Calculated properties

SevenNet-l3i5 (machine-learned potential) predicts that oxide argyrodite Li₆PO₅Br has a formation energy per atom of -2.16 eV atom⁻¹. HSE06 hybrid DFT predicts that Ba3Sc2ZrS7O2 (C2/m) has a formation energy per atom of -2.21 eV atom⁻¹. rMS-RPBEl gives tetragonal BaSr₂Y (P4/mmm) (remark: doubtful: it includes the strain energy of another functional's geometry) a formation energy per atom of 0.18 eV atom⁻¹. r2SCAN meta-GGA predicts that trigonal TiMo₂Si₂C₅ (P3m1) has a formation energy per atom of 0.01 eV atom⁻¹.